DFT results

ScCu2InO4 in C2/m, -3% biaxial strain in the (010) plane by SevenNet-l3i5 (machine-learned potential) => volume 13.3 Å³/atom
rhombohedral FeO3P in R3m, #160 by GGA-PBEsol => volume 12.5 Å³/atom